First-principles data

r2SCAN+rVV10 run on Co2PdNi2 (space group R-3m), (10-11) surface, 6.6 Å film (remark: doubtful: it includes the strain energy of another functional's geometry) finished: surface energy γ = 2.50 J/m^2